First-principles data

RPBE predicts that a (010) slab of Ni2Co2SmSb [Cmmm] (remark: on the Ni side of (010), nearest to Co) has a barrier to splitting gaseous CO in RPBE of 0.86 eV, a barrier to splitting adsorbed CO in RPBE of 2.37 eV, a transition-state energy for splitting CO in RPBE of 0.86 eV and an energy of CO's fragments side by side in RPBE of -0.75 eV. RPBE predicts that a (100) slab of SnNi4Lu [F-43m] (remark: on (100), next to Lu and Ni) has a barrier to splitting gaseous CO in RPBE of 0.39 eV, a barrier to splitting adsorbed CO in RPBE of 1.95 eV, a transition-state energy for splitting CO in RPBE of 0.39 eV and an energy of CO's fragments side by side in RPBE of -0.67 eV.